First-principles data

Within r2SCAN with spin–orbit coupling, LaAgTeS (R-3m) is found to have an intrinsic electron or hole concentration at 900 K of 4.1e+15 per cm³.
Within r2SCAN with spin–orbit coupling, the silver lead bromide AgPb2Br5 (C2/c) is found to have an intrinsic electron or hole concentration at 900 K of 7.6e+15 per cm³.
Within HSE06 with spin–orbit coupling, hexagonal WC is found to have an intrinsic electron or hole concentration at room temperature of 9.3e+20 per cm³, an intrinsic electron or hole concentration at 600 K of 9.5e+20 per cm³ and an intrinsic electron or hole concentration at 900 K of 1e+21 per cm³.
intermetallic Sr2Sn (Pnma) was studied in r2SCAN with spin–orbit coupling (remark: The undoped crystal's own electrons and holes change the coefficient by 10 μV/K or more up to 10¹⁸ per cm³ at 600 K and up to 10¹⁹ at 900 K, and the second set's often at heavier doping and lower temperature too. Those values, of which some even have their sign reversed, hang on the gap, and on giving electrons and holes the same relaxation time. r2SCAN usually makes a gap too narrow. HSE06 gives these bands a gap of 0.57 eV), where its intrinsic electron or hole concentration at room temperature equals 6.3e+14 per cm³, its intrinsic electron or hole concentration at 600 K equals 2.9e+17 per cm³ and its intrinsic electron or hole concentration at 900 K equals 3.8e+18 per cm³.
Within r2SCAN with spin–orbit coupling, Bi2Se2S (Immm) (remark: The undoped crystal's own electrons and holes change the coefficient by 10 μV/K or more up to 10¹⁹ per cm³ at 300 K, up to 10²⁰ at 600 K and up to 10²⁰ at 900 K, and the second set's often at heavier doping and lower temperature too. Those values, of which some even have their sign reversed, hang on the gap, and on giving electrons and holes the same relaxation time. r2SCAN usually makes a gap too narrow. HSE06 gives these bands a gap of 0.10 eV) is found to have an intrinsic electron or hole concentration at room temperature of 1.1e+18 per cm³, an intrinsic electron or hole concentration at 600 K of 1e+19 per cm³ and an intrinsic electron or hole concentration at 900 K of 3.7e+19 per cm³.
Within r2SCAN with spin–orbit coupling, GeSe (R-3m) (remark: The undoped crystal's own electrons and holes change the coefficient by 10 μV/K or more up to 10¹⁹ per cm³ at 300 K, up to 10²⁰ at 600 K and up to 10²⁰ at 900 K, and the second set's often at heavier doping and lower temperature too. Those values, of which some even have their sign reversed, hang on the gap, and on giving electrons and holes the same relaxation time. r2SCAN usually makes a gap too narrow. HSE06 gives these bands a gap of 0.19 eV) is found to have an intrinsic electron or hole concentration at room temperature of 8.7e+18 per cm³, an intrinsic electron or hole concentration at 600 K of 3.4e+19 per cm³ and an intrinsic electron or hole concentration at 900 K of 6.9e+19 per cm³.
Within r2SCAN with spin–orbit coupling, the yttrium copper tin sulfide YCuSnS3 (P21/m) is found to have an intrinsic electron or hole concentration at 900 K of 1.6e+16 per cm³.
Within HSE06 with spin–orbit coupling, Sb3AsS6 (Pmc21) is found to have an intrinsic electron or hole concentration at 900 K of 2.4e+16 per cm³.